Simulation summary

compound	system	theory	remark	result
freestanding (010)-oriented HfO₂ thin film 4 cation layers thick, cut from the ferroelectric orthorhombic Pca2_1 phase	polar along c, each face carrying 2 H₂O per 26 Å² surface cell	r²SCAN+rVV10	not checked against measurements	cation layer 1–2 spacing (surface layer = 1, avg. of both sides) 2.298 Å; cation layer 2–3 spacing (surface layer = 1, avg. of both sides) 2.683 Å
a free-standing (010) film of 5 cation layers cut from antipolar orthorhombic (Pbca) Hf0.5Zr0.5O2	indexed on a 10.0 × 5.2 × 5.1 Å cell, Hf and Zr in alternate planes, bare	r²SCAN+rVV10	not checked against measurements	vertical distance from cation layer 1 to cation layer 2, counted from the face where the vacuum level is higher 2.521 Å; vertical distance from cation layer 2 to cation layer 3, counted from the face where the vacuum level is higher 2.628 Å; vertical distance from cation layer 3 to cation layer 4, counted from the face where the vacuum level is higher 2.646 Å; vertical distance from cation layer 4 to cation layer 5, counted from the face where the vacuum level is higher 2.549 Å
isolated slab with 8 metal-atom layers built from bulk P42/nmc ZrO₂ in the (112) orientation	hkl in the 3.6 × 3.6 × 5.2 Å cell setting, 3 NH₃/37 Å² adsorbed on each face	r²SCAN+rVV10	not checked against measurements; it may have no barrier to the lower form; only metastable	cation layer 1–2 spacing (surface layer = 1, avg. of both sides) 1.608 Å; cation layer 2–3 spacing (surface layer = 1, avg. of both sides) 1.927 Å; cation layer 3–4 spacing (surface layer = 1, avg. of both sides) 1.776 Å; cation layer 4–5 spacing (surface layer = 1, avg. of both sides) 1.847 Å